Computed values

Within HSE06, BaMg2Ag4 (I4/mmm) is found to have a formation energy of -0.22 eV per atom.

Within r2SCAN+D3(BJ)-ATM, AlIn₄N₅ (I4̄m2, #119) (remark: doubtful: it includes the strain energy of another functional's geometry) is found to have a formation energy of -0.38 eV per atom.